| crystal | space group | system | functional | remark | result |
|---|---|---|---|---|---|
| BaAgZn2 | Fm-3m, no. 225 | - | GGA-PBEsol | - | volume 22.8 A^3/atom |
| Cu2SiO4 | I-42d, no. 122 | - | HSE03 | - | volume 11.3 A^3/atom |
| TaW2MoAs4 | Pmm2, no. 25 | - | GGA-PBEsol | without LO-TO splitting | highest Γ-point phonon frequency 283 cm-1 |
| ZrAg5 | P-62m | - | r²SCAN | - | calculated density 9.707 g/cm³; mean nearest-neighbour distance 2.900 Å; lattice constant a 5.029 Å; c 4.925 Å; mean bond length between the Zr site and its 12 nearest neighbours 2.944 Å |
| Mg6SO3Se2 | P1 | +3% biaxial strain in the (100) plane | GGA-PBEsol | - | lowest zone-center optical phonon frequency (negative if imaginary) 69.25 cm-1; ⟨ε∞⟩ 4.575; polarization-averaged long-wavelength refractive index 2.139 |
| Ba4Cu | Pm-3m | - | r²SCAN | - | formation energy from the elements 0.04 eV atom⁻¹ |
| GaAlNP | Pmn21 | - | vdW-DF3-opt2 | doubtful: it includes the strain energy of another functional's geometry | formation energy from the elements -0.50 eV atom⁻¹ |
| Mg3Zn3S2Te3Se | Cm, no. 8 | +1% strain applied along the [010] axis | GGA-PBEsol | without LO-TO splitting | highest Γ-point phonon frequency 324 cm-1 |
| Ni2Ge | P63/mmc, no. 194 | biaxial ε∥ = +2%, (0001) plane | LDA | - | volume 11.5 A^3/atom |
| WTiSi4 | P4/nmm, no. 129 | - | r²SCAN | - | electrical resistivity at 300 K 33.3 μΩ·cm |
| Ca5MgLa4 | P2/m | - | PET-MAD-S 1.6 (machine-learned potential) | doubtful: the cell and its end members may not have kept one structure | energy of mixing ΔE_mix (reference states: Ca3La2 and Mg3La2, both in space group R-3m) -1.443 meV per atom |
| MgScTa | I4mm, no. 107 | constrained to the MgScZr lattice | GGA-PBEsol | - | N(E) within ~0.2 eV of EF 0.957 states/eV per atom; avg. Fermi velocity vF 2.752 10⁵ m/s; ħω_p (directional average) 3.212 eV; intraband plasma frequency ωp (E ∥ ab) 3.786 eV; intraband plasma frequency ωp (E ∥ c) 1.508 eV; bulk resistivity × MFP, directional mean 16.29 10⁻¹⁶ Ω m² |